Computed values

PBEsol on HSE06 geometries gives the F–Sc complex (F_O–Sc_Mg) in MgO (Fm-3m, cubic) (charge 0, spin 1, about Cs symmetry, nucleus: Mg with 5 O at 2.03 to 2.14 Å, 2.93 Å from the atom with the most spin, mean of 2 alike) (remark: the ground state is unsure; not a gapped ground state in this method; the isotropic part lacks core polarization) an isotropic ²⁵Mg hyperfine coupling a of -28.0 MHz and an axial ²⁵Mg hyperfine coupling b (A∥ = a + 2b) of -1.16 MHz.